{"compound": "ZrSc₄O", "space_group": "R-3m, rhombohedral", "method": "DFT-r2SCAN", "density [g/cm³]": 4.01, "energy above competing phases [meV/atom]": 37, "cohesive energy [eV/atom]": 5.15, "states at Fermi level [per eV per atom]": 0.74}
{"compound": "defect chalcopyrite Al₂CdTe₄", "space_group": "I-4, tetragonal", "experimental value": "density = 5.1 g/cm³ (defect chalcopyrite (uncertain))", "method": "r²SCAN+rVV10", "density [g/cm³]": 4.97, "energy above competing phases [meV/atom]": -26, "cohesive energy [eV/atom]": 3.25}
{"compound": "Pm₂SiO₄Se", "space_group": "Pbcm, orthorhombic", "method": "DFT-r2SCAN", "density [g/cm³]": 6.33, "energy above competing phases [meV/atom]": -54}
{"compound": "BiY₄S₂", "space_group": "Cmcm, orthorhombic", "method": "DFT-r2SCAN", "density [g/cm³]": 5.91, "energy above competing phases [meV/atom]": 3, "cohesive energy [eV/atom]": 5.15, "states at Fermi level [per eV per atom]": 0.31}
{"compound": "CdSrK₂P₂", "space_group": "Pmc2₁, orthorhombic", "method": "DFT-r2SCAN", "density [g/cm³]": 3.48, "energy above competing phases [meV/atom]": 3, "cohesive energy [eV/atom]": 2.62}
{"compound": "NiBiTe", "space_group": "Pmn2₁, orthorhombic", "method": "r²SCAN+rVV10", "density [g/cm³]": 9.53, "energy above competing phases [meV/atom]": -23, "cohesive energy [eV/atom]": 3.50, "states at Fermi level [per eV per atom]": 0.59}
{"compound": "Ga₄CdSb₄S", "space_group": "R3m, rhombohedral", "method": "DFT-r2SCAN", "density [g/cm³]": 5.36, "energy above competing phases [meV/atom]": 8, "cohesive energy [eV/atom]": 2.89}
{"compound": "CrFeCa₂O₅", "space_group": "Pnma, orthorhombic", "method": "r²SCAN+U", "density [g/cm³]": 4.06, "energy above competing phases [meV/atom]": 10}